Q: What does r2SCAN+rVV10 give for a fcc Cu(110)/orthorhombic Pd3S(110) junction?
A: The work of separation is 3.48 J/m², the shortest distance across is 2.26 Å and the contact potential is -0.550 eV.

Q: What does r2SCAN+rVV10 give for Rh(111) on a ZrO2(210) (polar orthorhombic hafnia type) substrate (remark: this method failed a lab check: a work of adhesion's change between two substrates)?
A: The work of separation is 1.38 J/m², the work of adhesion (at most twice the metal's surface energy) is 1.38 J/m² and the contact angle is 119 degrees.

Q: What does r2SCAN meta-GGA give for Nb6SnC2P3 (P-6m2)?
A: The volume is 15 Å³/atom.

Q: What does r2SCAN with hybrid band edges give for a-Zr0.6Ca0.4O0.97N0.42/4H-SiC (remark: a learned potential made the glass; this method failed a lab check: barrier for electrons)?
A: The electron barrier is 0.107 eV.